compound & space group & case & method & calculated energy gap [eV] \\
\hline
trigonal strontium monohydride (SrH) & P$\bar{3}$m1 & - & HSEsol & 0.00 \\
rhombohedral MnNbV$_2$O$_6$ & R3 & - & r²SCAN+rVV10 & 0.47 \\
Li$_{3}$RbF$_{4}$ & P-62c, hexagonal & - & r²SCAN0 & 9.25 \\
monoclinic SbBO$_3$ & P2$_1$/c & - & DFT-HSE06 & 4.88 \\
KLi2P & Pmmn & - & DFT-HSE06 & 1.68 \\
hexagonal KLiTe & P6$_3$/mmc & - & DD-RSH-CAM with spin-orbit coupling & 3.79 \\
trigonal Eu$_2$CuZnSn$_2$ & P3m1 & - & DFT-r2SCAN & 0.00 \\
orthorhombic Cs$_2$BeTeS & Ima2 & - & HSEsol & 3.23 \\
monoclinic lithium hydrogen sulfide (LiHS) & C2 & start: r²SCAN & GW (G0W0@r²SCAN) & 6.57 \\
CuHf2N3 & Cmcm & - & DFT-HSE06 & 0.53 \\
monoclinic TlRh$_2$SbO$_6$ & C2/m & - & DFT-HSE06 & 3.24 \\
trigonal Be$_4$AlC$_2$N & P$\bar{3}$m1 & - & DFT-r2SCAN & 0.05 \\
monoclinic Pb$_2$SnF$_6$ & C2/c & - & DFT-r2SCAN & 3.95 \\
orthorhombic Ca(OH)$_2$·H$_2$O & Pmc2$_1$ & - & r²SCAN+rVV10 & 5.26 \\
trigonal CsLu(SO$_4$)$_2$ & P$\bar{3}$m1 & - & DFT-r2SCAN & 6.24 \\
rhombohedral TlBaI$_3$ & R3c & - & HSEsol & 4.03 \\
rhombohedral Mn$_3$PtBe & R3m & - & DFT-r2SCAN & 0.00 \\
AgTiF6 & P-1 & - & DFT-HSE06 & 2.95 \\
rhombohedral PCl$_{17}$ & R3 & - & r²SCAN+D4 & 2.51 \\
tetragonal Cu$_2$CoI$_4$ & I$\bar{4}$2m & - & DFT-HSE06 & 2.55 \\
Ba2AlUO6 & Fm-3m & - & DFT-HSE06 & 4.19 \\
monoclinic TlCu$_3$Te$_2$ & C2/m & - & DFT-HSE06 & 0.41 \\
tetragonal potassium tetraiodoaurate (KAuI$_4$) & I4/mcm & - & DFT-HSE06 & 0.92 \\
tetragonal Ba$_3$BiMnF$_5$ & P4/nmm & - & r²SCAN+U & 1.24 \\
trigonal CaY$_2$SnTe$_2$ & P$\bar{3}$m1 & - & DFT-HSE06 & 0.00 \\
orthorhombic copper hydroxide fluoride (Cu(OH)F) & Pna2$_1$ & - & PBE0 & 4.87 \\
hexagonal SrBeSi & P$\bar{6}$m2 & - & DFT-r2SCAN & 0.00 \\
CaZnAs2 & Imm2 & - & DFT-HSE06 & 0.25 \\
monoclinic Ge$_5$As$_2$S$_8$ & Cm & treated as non-magnetic & r²SCAN+rVV10 & 1.17 \\
ThCu2P2 & P-3m1 & - & DFT-HSE06 & 0.38 \\
trigonal TaNSe & P3m1 & - & DFT-HSE06 & 0.76 \\
PtBrCl & Cm & - & HSE06+D3 & 2.27 \\